First-principles data

Crystal, Space group, Case, Functional, Remark, Result
cleavage of the ZrCl₃–SiH₃O bond in gas-phase ZrCl₃(OSiH₃), -, -, PBE0-D3(BJ)//ωB97X-D3(BJ), not checked against measurements, bond dissociation energy at 0 K 5.54 eV
clean Ru(0001), -, "reaction Ru(tmm)(CO)3 → Ru(tmm)(CO)2* + CO* (Ru(tmm)(CO)3 = tricarbonyl(trimethylenemethane)ruthenium) at a full inhibitor layer of methanethiol (bound by MeSH → CH3S* + ½ H2; 6.3 per nm²), less one molecule per cell,, 1.57 nm² supercell", r²SCAN+rVV10, "the inhibitors move aside, over an unknown barrier", Bader charge of the reacting C atom at the transition state 0.65 e
a-SiO₂ with 4.1 OH/nm², -, "reaction O-H* + Si(OEt)4 → O-Si(OEt)3* + EtOH (first ligand exchange), 1.45 nm² surface cell", RPBE//r²SCAN+rVV10, not checked against measurements; one patch of a glass that a learned potential made, "adsorption energy before reaction (negative if bound) -0.01 eV; reaction energy (from the separated reactants to the separated products) -0.18 eV; reaction energy (from the separated reactants to the separated products, at the best site found) -0.08 eV; reaction energy (from the separated reactants to the adsorbed products, before desorption) -0.11 eV; desorption energy of the gaseous product -0.07 eV"
RuAl, Pm3̄m, "Ga_Ru at the (110) APB, fault vector 1/2[11̄1], slid laterally off the ideal configuration", RPBE on r²SCAN geometries, not checked against measurements; the reference site may not be converged, "segregation energy (on the site nearest the fault plane, negative if bound) 0.076 eV; segregation energy (on the lowest site near the fault, negative if bound) -0.006 eV"
MnP-type RhSi(011) slab with one Ti-for-Si substitution 2.6 Å from its Si-terminated surface, -, unit cell with b < a < c, r²SCAN+rVV10 on rescaled rev-vdW-DF2 geometries, the same calculation in rev-vdW-DF2 missed its lab check on pure metals, "substitution energy (Ti taken from solid Ti, Si returned to solid Si) 0.31 eV; segregation energy (from the like site 4.2 Å deep, negative if this site is favored) -0.82 eV"
gas-phase dissociative electron attachment e⁻ + ZnMe(OSiMe3) → ZnMe⁻ + OSiMe3, -, -, r²SCAN-D4//ωB97X-D3(BJ), not checked against measurements, thermochemical threshold energy at 0 K 3.70 eV
4H-SiC, P63mc, "Fe on Si's site, 4H polytype, charge 0, spin 2, on the hexagonal site of Si, about Cs symmetry, nucleus: Si with 4 C at 1.86 to 1.89 Å, 3.09 Å from the atom with the most spin, the lower in isotropic coupling's size of 2 such", DFT-HSE06, the isotropic part lacks core polarization, isotropic ²⁹Si hyperfine coupling a -3.51 MHz; axial ²⁹Si hyperfine coupling b (A∥ = a + 2b) -0.88 MHz
NO₂ → NO + O (gas phase), -, -, PBE0-D3(BJ)//ωB97X-D3(BJ), not checked against measurements, bond dissociation energy at 0 K 3.37 eV
acid–base equilibrium [Fe(C₂H₃N₃)(H₂O)₅]²⁺ ⇌ H⁺ + [Fe(C₂H₂N₃)(H₂O)₅]⁺ in aqueous medium, -, "ligand, in any protonation state: 1,2,4-triazole", r²SCAN-D4/SMD//B3LYP-D4 with no outer waters and a literature proton hydration energy, the same calculation in ωB97M-V/SMD missed its lab check; the method's mean absolute error on like measurements is 4.0 log units, pKa at 25 °C 7.6
clean W(110), -, "O atom (bonded to H and C, and to W of the surface) of intact adsorbed BuOH, areal coverage of 0.88 per square nanometer", RPBE ΔSCF on r²SCAN+rVV10 geometries, not checked against measurements, "core-level O 1s binding-energy shift (relative to O bonded to H and C in gaseous BuOH, after adding the adsorbate-free surface's work function) -0.42 eV"
gas-phase insertion reaction of SiF₂ with NbF₅ giving Nb(SiF₃)F₄, -, -, ωB97X-D3(BJ), -, "Nb-F distance (broken bond, in the product) 3.47 Å; Nb-F Mayer bond order (broken bond, in the product) 0.02; Nb-Si distance (new bond in the product) 2.61 Å; Nb-Si Mayer bond order (new bond in the product) 0.93; Si-F distance (new bond in the product) 1.59 Å; Si-F Mayer bond order (new bond in the product) 1.17"
amorphous HfO₂ capacitor with TaN(001) electrodes and 4.8 excess O atoms per nm², -, added O atom (bonded to 1 Ta at 1.99 Å and 2 Hf at 2.03 to 2.17 Å; 2.2 Å into the amorphous HfO2 from the electrode's outer plane) at interstitial O (2.2 Å into the amorphous HfO2 from the electrode's outer plane) in a stack, LAK ΔSCF on r²SCAN geometries, "atoms' shifts narrowly missed their lab check; one small model of the interface; the stack has a lower, rebuilt form; the oxide's binding energies are probably too high", "core-level O 1s binding energy (from the Fermi level, calibrated to one measured line) 530.31 eV"